Simulation summary

HSE06 hybrid DFT gives neutral H at an interstitial site in Ge₇S₃Se₄ (Cm, monoclinic) (42-atom supercell, elemental reference states) (remark: doubtful: it includes the strain energy of another functional's geometry) an E_form of 1.66 eV. GGA-PBEsol predicts that a neutral P-on-Sb antisite in InAlPSb (P3m1) (36-atom cell, from the pure elements) has an E_form of -0.79 eV. r2SCAN+SOC gives neutral interstitial Ga in La₅Pd₂Ga intermetallic (Fmmm, orthorhombic) (32-atom supercell, elemental reference states) an E_form of -0.32 eV. GGA-PBEsol gives a neutral Al vacancy (6-fold site) in Ba4SrGaAl5 (P-6m2) (33-atom cell, from the pure elements) an E_form of 1.56 eV. GGA-PBEsol gives a neutral Zr-on-Co antisite (site 1 of 5) in zirconium cobalt silicide (ZrCo₃Si₂) (C2/m, monoclinic) (36-atom supercell, elemental reference states) an E_form of 2.05 eV. r2SCAN+rVV10 predicts that a neutral Y-on-Sc antisite (site 5 of 6) in yttrium scandium gallium nitride (YSc₆GaN₈) (Pmm2, orthorhombic) (32-atom supercell, elemental reference states) (remark: doubtful: the cells may differ in a second way, such as a distortion that only some of them made, so their differences needn't come from the stated change) has an E_form of 1.10 eV. DFT-LDA gives a neutral La-site vacancy (next to 3 Al and 4 Si) in lanthanum aluminum silicide (La₂AlSi) (Amm2, orthorhombic) (48-atom supercell, elemental reference states) (remark: doubtful: it includes the strain energy of another functional's geometry) an E_form of 3.28 eV. BEEF-vdW predicts that neutral H at an interstitial site in Ba₂Sr₂Pd intermetallic (P4/mmm, tetragonal) (30-atom supercell, elemental reference states) (remark: doubtful: it includes the strain energy of another functional's geometry) has an E_form of -0.51 eV. r2SCAN meta-GGA gives a neutral vanadium-site vacancy (site 1 of 3) in V₆MoFe intermetallic (P4/mmm, tetragonal) (32-atom supercell, elemental reference states) an E_form of 2.03 eV. GGA-PBEsol predicts that a neutral Ba-on-Al antisite (5-fold site) in BaAuAl₆ intermetallic (P4/mmm, tetragonal) (32-atom supercell, elemental reference states) has an E_form of 1.54 eV. GGA-PBEsol gives a neutral Sr-on-Ca antisite (next to 4 Ba, 6 Ca and 2 Sr) in Ba₃Sr₃Ca₈ intermetallic (P1̄, triclinic) (28-atom supercell, elemental reference states) an E_form of 0.00 eV. GGA-PBEsol predicts that a neutral Au vacancy in Mg3Pt2Au (P4/mmm) (54-atom cell, from the pure elements) (remark: doubtful) has an E_form of 1.11 eV. HSE06 hybrid DFT predicts that a neutral N-site vacancy (next to 3 Ge and 1 Sn) in ordered Sn₀.₅Ge₂Si₀.₅N₄ (F4̄3m, cubic) (28-atom supercell, elemental reference states) (remark: doubtful: it includes the strain energy of another functional's geometry) has an E_form of 2.16 eV. MACE-MPA-0 (machine-learned potential) gives a neutral Fe-site vacancy (site 1 of 3) in Fe₅Co₆Ga intermetallic (Immm, orthorhombic) (24-atom supercell, elemental reference states) an E_form of 1.98 eV. TM predicts that a neutral P vacancy in KBPO4F (Cc) (48-atom cell, from the pure elements) (remark: doubtful: it includes the strain energy of another functional's geometry) has an E_form of 11.32 eV. r2SCAN meta-GGA predicts that a neutral Pt-on-Hf antisite in hafnium platinum silicide (Hf₂PtSi₂) (P4/mbm, tetragonal) (40-atom supercell, elemental reference states) has an E_form of 1.78 eV. r2SCAN+SOC predicts that neutral B at an interstitial site in tantalum tungsten silicide (TaWSi₄) (C2/m, monoclinic) (36-atom supercell, elemental reference states) (remark: doubtful: it includes the strain energy of another functional's geometry) has an E_form of 0.74 eV. HSE06 hybrid DFT gives a neutral Se-site vacancy in ordered SnS₀.₅SeTe₀.₅ (C2/m, monoclinic) (24-atom supercell, elemental reference states) (remark: doubtful: it includes the strain energy of another functional's geometry) an E_form of 1.14 eV. HSE06 hybrid DFT gives neutral Xe at an interstitial site in potassium magnesium silver sulfide (KMgAgS₂) (P2/c, monoclinic) (40-atom supercell, elemental reference states) an E_form of 1.75 eV. GGA-PBEsol predicts that a neutral Ge-on-Mo antisite in MoGeO4 (I41md) (24-atom cell, from the pure elements) (remark: doubtful) has an E_form of 0.52 eV. r2SCAN+rVV10 gives a neutral Co-on-B antisite in scandium cobalt boride (Sc₂Co₆B) (Fm3̄m, cubic) (36-atom supercell, elemental reference states) (remark: doubtful: the cells may be in different spin or electronic states, so their differences needn't come from the stated change) an E_form of 0.02 eV. GGA-PBEsol gives a neutral Co-site vacancy (site 2 of 2) in IrCo₆Ni intermetallic (P6̄m2, hexagonal) (24-atom supercell, elemental reference states) an E_form of 2.11 eV. HSE06 hybrid DFT predicts that a neutral O-site vacancy (4-fold site) in lanthanum lutetium oxide (LaLuO₃) (P6₃/mmc, hexagonal) (30-atom supercell, elemental reference states) (remark: doubtful: it includes the strain energy of another functional's geometry) has an E_form of 6.76 eV. PET-OMat-S (machine-learned potential) gives a neutral C interstitial in CaLa4Te5 (I4/m) (30-atom cell, from the pure elements) an E_form of 1.37 eV. SevenNet-l3i5 (machine-learned potential) gives a neutral Mg-site vacancy in Mg₃Zr intermetallic (P6₃/mmc, hexagonal) (24-atom host supercell, Zr-rich regime) an E_form of 1.60 eV. GGA-PBEsol predicts that a neutral Cr-site vacancy in copper chromium oxide (CuCrO₂) (Cmcm, orthorhombic) (32-atom supercell, elemental reference states) has an E_form of 3.89 eV. r2SCAN+D3(BJ)-ATM gives a neutral Zn-on-Cd antisite (next to 4 Se) in ordered Cd₀.₆Zn₀.₄S₀.₂Se₀.₈ (Cm, monoclinic) (30-atom supercell, elemental reference states) (remark: doubtful: it includes the strain energy of another functional's geometry) an E_form of -0.21 eV. r2SCAN+SOC gives a neutral Ti-site vacancy in TiTaNbIr intermetallic (F4̄3m, cubic) (32-atom supercell, elemental reference states) an E_form of 3.75 eV. GGA-PBEsol predicts that a neutral C vacancy (site 2 of 6) in Ta3NbTi2C6 (P3m1) (48-atom cell, from the pure elements) has an E_form of 0.60 eV. HSE06 hybrid DFT gives neutral interstitial F in palladium zinc fluoride (PdZnF₄) (I4̄, tetragonal) (24-atom supercell, elemental reference states) (remark: doubtful: it includes the strain energy of another functional's geometry) an E_form of -0.65 eV. SevenNet-0 (machine-learned potential) gives a neutral Ga-on-In antisite (site 3 of 3) in ordered In₀.₅Ga₀.₅Se₀.₅Te₀.₅ (P3m1, trigonal) (36-atom supercell, elemental reference states) (remark: doubtful: it includes the strain energy of another functional's geometry) an E_form of -0.22 eV. GGA-PBEsol predicts that a neutral Sb-on-Sn antisite in scandium tin antimonide (Sc₅Sn₂Sb) (I4/mcm, tetragonal) (32-atom supercell, elemental reference states) has an E_form of -0.47 eV.